rhombohedral Pt3AuSn8 [#148] was studied in r²SCAN, where its density equals 10.02 g/cm³, its average nearest-neighbour interatomic distance equals 2.696 Å, its lattice parameter a equals 9.337 Å, its lattice parameter c equals 11.41 Å and its mean Sn-site bond distance (CN = 4) equals 2.784 Å.
Within SevenNet-l3i5 (machine-learned potential), tetragonal ThRhAs [#111] is found to have a formation enthalpy of -0.7 eV per atom.
Pt5Cu7 [Cmmm] was studied in SevenNet-l3i5 (machine-learned potential), where its mean atomic volume equals 14 Å3/atom.
Within mBEEF, tetragonal Hf2MoCo6Al3 [#123] (keeping the Ti2MoCo6Al3 lattice) (remark: doubtful) is found to have a net spin moment of 0.4 Bohr magnetons per atom.
orthorhombic CdZnSnO4 [#51] (uniaxially strained by -3% along [001], zero transverse strain) was studied in PBEsol, where its calculated direct band gap equals 0.693 eV.
monoclinic Au2Nb2SeS5 [#8] was studied in r²SCAN, where its formation enthalpy equals -0.7 eV per atom.
Sc2Se3 [Fddd] (+3% uniaxial strain along [001], other dimensions held) was studied in r²SCAN, where its calculated direct band gap equals 1.012 eV. In experiments on unstrained Sc2Se3 (Fddd), the band gap is 2.13 eV.
VReSe4 [Cm] (at 4 GPa) was studied in rVV10, where its mean atomic volume equals 20 Å3/atom.